With HSE06 + one-dimensional multiphonon theory, we obtain for a Li–Al defect pair (Li_Ga–Al_Ga) in alpha-gallium nitride (net spin 2 μB at charge 0 and 1 μB at charge -1) (remark: the carrier changes its orbital on the way; from an extrapolated curve; near or past the s-wave limit, so it only shows fast capture; such values missed their lab check badly, and real capture can be far faster) a direct nonradiative multiphonon hole capture cross section at T = 300 K, initial charge state -1 of 6e-13 cm², a direct nonradiative multiphonon hole capture cross section at T = 150 K, initial charge state -1 of 1.2e-12 cm², a direct nonradiative multiphonon hole capture cross section at T = 450 K, initial charge state -1 of 3.9e-13 cm², a nonradiative hole capture coefficient at 300 K, direct multiphonon emission, for a centre initially in charge state -1 of 6e-06 cm³/s and an activation energy of the hole capture cross section near 300 K for charge state -1 of -0.03 eV. With HSE06 + one-dimensional multiphonon theory, we obtain for In on Si's site next to In on Si's site in diamond cubic Si (space group Fd-3m) (net spin 0 μB at charge 0 and 1 μB at charge -1) (remark: from an extrapolated curve; such values missed their lab check badly, and real capture can be far faster) a direct NMP electron capture cross section, 300 K, charge state 0 of 7.4e-17 cm², a direct NMP electron capture cross section, 150 K, charge state 0 of 6.8e-17 cm², a direct NMP electron capture cross section, 450 K, charge state 0 of 6.8e-17 cm², a direct multiphonon rate coefficient for electron capture at T = 300 K into the defect with initial charge q = 0 of 1.5e-09 cm³/s and an activation energy of the electron capture cross-section near 300 K, charge state 0 of 0.00 eV. Calculations on Bi on Ga's site in β-Ga2O3 (space group C2/m) (on the Ga site with 6 O neighbours at a mean 2.00 Å, net spin 0 μB at charge +2 and 1 μB at charge +1) with DD-r2SCAN + one-dimensional multiphonon theory with HSE06 coupling (remark: from an extrapolated curve; such values missed their lab check badly, and real capture can be far faster) yield a direct NMP electron capture cross section, 300 K, charge state +2 of 1.2e-16 cm². With HISS + one-dimensional multiphonon theory with HSE06 coupling, we obtain for Ta at the In position (Ta_In) in zinc blende indium phosphide (space group F-43m) (net spin 1 μB at charge +1 and 2 μB at charge 0) (remark: other routes probably dominate; depends on where the coupling is taken; such values missed their lab check badly, and real capture can be far faster) a direct NMP electron capture cross section, 300 K, charge state +1 of 3.5e-24 cm². With DD-r2SCAN + one-dimensional multiphonon theory with HSE06 coupling, we obtain for C at the Al position (C_Al) in wurtzite aluminum nitride (net spin 0 μB at charge +1 and 1 μB at charge 0) (remark: one vibration describes it poorly; the carrier changes its orbital on the way; from an extrapolated curve; near or past the s-wave limit, so it only shows fast capture; such values missed their lab check badly, and real capture can be far faster) a direct NMP electron capture cross section, 300 K, charge state +1 of 1.7e-12 cm². With r2SCAN + one-dimensional multiphonon theory with HSE06 coupling, we obtain for Au at the Hf position (Au_Hf) in HZO (space group Pc) (net spin 1 μB at charge -4 and 0 μB at charge -5, in a metastable form at charge -4) (remark: one charge is never the lowest (negative U); it has rearranged away from the named sites; an unsure charge correction; the repulsion is overstated; such values missed their lab check badly, and real capture can be far faster) a direct NMP electron capture cross section, 300 K, charge state -4 of 1.2e-22 cm². Calculations on a Ti–C defect pair (Ti_Si–C_Si) in beta-silicon nitride (space group P6_3/m) (net spin 0 μB at charge -2 and 1 μB at charge -3, in a metastable form at charge -3) with r2SCAN + one-dimensional multiphonon theory with HSE06 coupling (remark: the spin is unsure; the repulsion is overstated; such values missed their lab check badly, and real capture can be far faster) yield a direct NMP electron capture cross section, 300 K, charge state -2 of 1.3e-20 cm². Calculations on Ta at the Ga position (Ta_Ga) in ZB gallium arsenide (net spin 1 μB at charge +1 and 2 μB at charge 0) with r2SCAN + one-dimensional multiphonon theory with HSE06 coupling (remark: from an extrapolated curve; other routes probably dominate; such values missed their lab check badly, and real capture can be far faster) yield a direct nonradiative multiphonon hole capture cross section at T = 300 K, initial charge state 0 of 3.2e-20 cm². Calculations on a vacancy–Si defect pair (V_C–Si_C) in 4H-silicon carbide (on the quasi-cubic site of C and the quasi-cubic site of C, net spin 0 μB at charge +2 and 1 μB at charge +1) with r2SCAN + one-dimensional multiphonon theory with HSE06 coupling (remark: such values missed their lab check badly, and real capture can be far faster) yield a direct nonradiative multiphonon hole capture cross section at T = 300 K, initial charge state +1 of 9.6e-18 cm². With r2SCAN + one-dimensional multiphonon theory with HSE06 coupling, we obtain for C on O's site next to interstitial H in α-Al2O3 (space group R-3c) (net spin 1 μB at charge +2 and 0 μB at charge +1, in a metastable form at charge +2) (remark: one charge is never the lowest (negative U); such values missed their lab check badly, and real capture can be far faster) a direct nonradiative multiphonon hole capture cross section at T = 300 K, initial charge state +1 of 1.3e-18 cm². Calculations on a Ti–F defect pair (Ti_Hf–F_O) in monoclinic hafnium oxide (on the O site with 3 Hf neighbours at a mean 2.08 Å, net spin 1 μB at charge 0 and 2 μB at charge -1) with r2SCAN + one-dimensional multiphonon theory with HSE06 coupling (remark: from an extrapolated curve; such values missed their lab check badly, and real capture can be far faster) yield a direct NMP electron capture cross section, 300 K, charge state 0 of 1.2e-14 cm². Calculations on Al on Zn's site next to a vacancy of Zn in InGaZnO4 (space group P2/m) (with its cations ordered, net spin 1 μB at charge +2 and 0 μB at charge +1) with HSE06 + one-dimensional multiphonon theory (remark: one charge is never the lowest (negative U); such values missed their lab check badly, and real capture can be far faster) yield a direct nonradiative multiphonon hole capture cross section at T = 300 K, initial charge state +1 of 1e-18 cm², a direct nonradiative multiphonon hole capture cross section at T = 150 K, initial charge state +1 of 1e-19 cm², a direct nonradiative multiphonon hole capture cross section at T = 450 K, initial charge state +1 of 2.9e-18 cm², a nonradiative hole capture coefficient at 300 K, direct multiphonon emission, for a centre initially in charge state +1 of 8.4e-12 cm³/s and an activation energy of the hole capture cross section near 300 K for charge state +1 of 0.07 eV. Calculations on a substitutional Se atom (Se_C) in diamond (carbon) (net spin 0 μB at charge 0 and 1 μB at charge -1, in a metastable form at charge 0) with HISS + one-dimensional multiphonon theory with HSE06 coupling (remark: such values missed their lab check badly, and real capture can be far faster) yield a direct NMP electron capture cross section, 300 K, charge state 0 of 5e-15 cm². Calculations on Mg at the Zr position (Mg_Zr) in monoclinic zirconia (net spin 1 μB at charge +1 and 0 μB at charge 0) with HSE06 + one-dimensional multiphonon theory (remark: the same atoms are lower as another defect; the host also self-traps holes; from an extrapolated curve; near or past the s-wave limit, so it only shows fast capture; such values missed their lab check badly, and real capture can be far faster) yield a direct nonradiative multiphonon hole capture cross section at T = 300 K, initial charge state 0 of 1.4e-14 cm², a direct nonradiative multiphonon hole capture cross section at T = 150 K, initial charge state 0 of 1.9e-14 cm², a direct nonradiative multiphonon hole capture cross section at T = 450 K, initial charge state 0 of 1.2e-14 cm², a nonradiative hole capture coefficient at 300 K, direct multiphonon emission, for a centre initially in charge state 0 of 9.2e-08 cm³/s and an activation energy of the hole capture cross section near 300 K for charge state 0 of -0.01 eV. With HISS + one-dimensional multiphonon theory with HSE06 coupling, we obtain for La at the Ca position (La_Ca) in calcium fluoride (space group Fm-3m) (net spin 1 μB at charge 0 and 0 μB at charge -1, in a metastable form at charge -1) (remark: a lower electronic state was found; such values missed their lab check badly, and real capture can be far faster) a direct NMP electron capture cross section, 300 K, charge state 0 of 1.3e-18 cm². Calculations on Mn at the Hf position (Mn_Hf) in hafnium silicate (space group I4_1/amd) (net spin 3 μB at charge 0 and 4 μB at charge -1) with r2SCAN + one-dimensional multiphonon theory with HSE06 coupling (remark: from an extrapolated curve; other routes probably dominate; such values missed their lab check badly, and real capture can be far faster) yield a direct nonradiative multiphonon hole capture cross section at T = 300 K, initial charge state -1 of 5.1e-19 cm². With r2SCAN + one-dimensional multiphonon theory with HSE06 coupling, we obtain for vanadium (V, which isn't a vacancy) on Ti's site in anatase TiO2 (space group I41/amd) (net spin 1 μB at charge +2 and 0 μB at charge +1) (remark: the same atoms are lower as another defect; one charge would lose its carrier to a band; other routes probably dominate; such values missed their lab check badly, and real capture can be far faster) a direct NMP electron capture cross section, 300 K, charge state +2 of 1.1e-18 cm². Calculations on Cu on Si's site in Si2N2O (space group Cmc21) (net spin 4 μB at charge +1 and 3 μB at charge 0) with HSE06 + one-dimensional multiphonon theory (remark: such values missed their lab check badly, and real capture can be far faster) yield a direct nonradiative multiphonon hole capture cross section at T = 300 K, initial charge state 0 of 1.6e-15 cm², a direct nonradiative multiphonon hole capture cross section at T = 150 K, initial charge state 0 of 2.5e-15 cm², a direct nonradiative multiphonon hole capture cross section at T = 450 K, initial charge state 0 of 1.2e-15 cm², a nonradiative hole capture coefficient at 300 K, direct multiphonon emission, for a centre initially in charge state 0 of 1.3e-08 cm³/s and an activation energy of the hole capture cross section near 300 K for charge state 0 of -0.02 eV. Calculations on Ru at the Sn position (Ru_Sn) in rutile tin dioxide (space group P4_2/mnm) (net spin 3 μB at charge +1 and 2 μB at charge 0) with DD-r2SCAN + one-dimensional multiphonon theory with HSE06 coupling (remark: other routes probably dominate; depends on where the coupling is taken; such values missed their lab check badly, and real capture can be far faster) yield a direct nonradiative multiphonon hole capture cross section at T = 300 K, initial charge state 0 of 8.9e-22 cm². With HSE06 + one-dimensional multiphonon theory, we obtain for Mn at the Mg position (Mn_Mg) in periclase (magnesium oxide) (net spin 4 μB at charge +1 and 5 μB at charge 0) (remark: other routes probably dominate; such values missed their lab check badly, and real capture can be far faster) a direct NMP electron capture cross section, 300 K, charge state +1 of 3.3e-22 cm², a direct NMP electron capture cross section, 150 K, charge state +1 of 2.7e-22 cm², a direct NMP electron capture cross section, 450 K, charge state +1 of 8.3e-22 cm², a direct multiphonon rate coefficient for electron capture at T = 300 K into the defect with initial charge q = +1 of 6.4e-15 cm³/s and an activation energy of the electron capture cross-section near 300 K, charge state +1 of 0.04 eV. Calculations on a H–N defect pair (H_i–N_O) in zincite (zinc oxide) (net spin 1 μB at charge +3 and 0 μB at charge +2) with HSE06 + one-dimensional multiphonon theory (remark: one charge is never the lowest (negative U); the pair isn't bound at some charges; other routes probably dominate; such values missed their lab check badly, and real capture can be far faster) yield a direct NMP electron capture cross section, 300 K, charge state +3 of 9.7e-19 cm², a direct NMP electron capture cross section, 150 K, charge state +3 of 4.8e-19 cm², a direct NMP electron capture cross section, 450 K, charge state +3 of 1.8e-18 cm², a direct multiphonon rate coefficient for electron capture at T = 300 K into the defect with initial charge q = +3 of 2.3e-11 cm³/s and an activation energy of the electron capture cross-section near 300 K, charge state +3 of 0.04 eV. Calculations on Sb at the Y position (Sb_Y) in cubic yttrium oxide (on the Y site with 6 O neighbours at a mean 2.28 Å, net spin 1 μB at charge -1 and 0 μB at charge -2) with HISS + one-dimensional multiphonon theory with HSE06 coupling (remark: one charge is never the lowest (negative U); such values missed their lab check badly, and real capture can be far faster) yield a direct NMP electron capture cross section, 300 K, charge state -1 of 1.2e-17 cm². Calculations on Au at the Zn position (Au_Zn) in zinc blende ZnS (net spin 1 μB at charge 0 and 0 μB at charge -1) with HSE06 + one-dimensional multiphonon theory (remark: from an extrapolated curve; other routes probably dominate; such values missed their lab check badly, and real capture can be far faster) yield a direct nonradiative multiphonon hole capture cross section at T = 300 K, initial charge state -1 of 1.2e-19 cm², a direct nonradiative multiphonon hole capture cross section at T = 150 K, initial charge state -1 of 1.8e-21 cm², a direct nonradiative multiphonon hole capture cross section at T = 450 K, initial charge state -1 of 2.5e-18 cm², a nonradiative hole capture coefficient at 300 K, direct multiphonon emission, for a centre initially in charge state -1 of 1.3e-12 cm³/s and an activation energy of the hole capture cross section near 300 K for charge state -1 of 0.19 eV. With r2SCAN + one-dimensional multiphonon theory with HSE06 coupling, we obtain for Mn at the Al position (Mn_Al) in rhombohedral lanthanum aluminate (net spin 4 μB at charge 0 and 5 μB at charge -1) (remark: from an extrapolated curve; other routes probably dominate; such values missed their lab check badly, and real capture can be far faster) a direct nonradiative multiphonon hole capture cross section at T = 300 K, initial charge state -1 of 2.6e-23 cm². With DD-r2SCAN + one-dimensional multiphonon theory with HSE06 coupling, we obtain for H at an interstitial site (H_i) in 2H-tungsten disulfide (space group P6_3/mmc) (net spin 0 μB at charge +1 and 1 μB at charge 0, in a metastable form at charge +1) (remark: one vibration describes it poorly; from an extrapolated curve; near or past the s-wave limit, so it only shows fast capture; such values missed their lab check badly, and real capture can be far faster) a direct NMP electron capture cross section, 300 K, charge state +1 of 2.8e-13 cm². With DD-r2SCAN + one-dimensional multiphonon theory with HSE06 coupling, we obtain for Rh at the Ge position (Rh_Ge) in rutile germanium dioxide (space group P4_2/mnm) (net spin 1 μB at charge 0 and 0 μB at charge -1) (remark: other routes probably dominate; such values missed their lab check badly, and real capture can be far faster) a direct nonradiative multiphonon hole capture cross section at T = 300 K, initial charge state -1 of 1.5e-19 cm². With r2SCAN + one-dimensional multiphonon theory with HSE06 coupling, we obtain for Rh at the Ti position (Rh_Ti) in tetragonal strontium titanate (space group I4/mcm) (net spin 2 μB at charge +1 and 1 μB at charge 0) (remark: the carrier changes its orbital on the way; depends on the cell's size; may include a distortion of the host itself; from an extrapolated curve; near or past the s-wave limit, so it only shows fast capture; such values missed their lab check badly, and real capture can be far faster) a direct nonradiative multiphonon hole capture cross section at T = 300 K, initial charge state 0 of 2e-14 cm². Calculations on P on Si's site next to interstitial O in alpha-quartz SiO2 (space group P3221) (net spin 0 μB at charge +1 and 1 μB at charge 0, in a metastable form at charge 0) with r2SCAN + one-dimensional multiphonon theory with HSE06 coupling (remark: one vibration describes it poorly; from an extrapolated curve; such values missed their lab check badly, and real capture can be far faster) yield a direct NMP electron capture cross section, 300 K, charge state +1 of 1.8e-14 cm². With HSE06 + one-dimensional multiphonon theory, we obtain for N at an interstitial site (N_i) in bixbyite indium oxide (space group Ia-3) (net spin 2 μB at charge +1 and 1 μB at charge 0) (remark: other routes probably dominate; such values missed their lab check badly, and real capture can be far faster) a direct NMP electron capture cross section, 300 K, charge state +1 of 6.2e-19 cm², a direct NMP electron capture cross section, 150 K, charge state +1 of 9e-20 cm², a direct NMP electron capture cross section, 450 K, charge state +1 of 1.5e-18 cm², a direct multiphonon rate coefficient for electron capture at T = 300 K into the defect with initial charge q = +1 of 1.6e-11 cm³/s and an activation energy of the electron capture cross-section near 300 K, charge state +1 of 0.07 eV.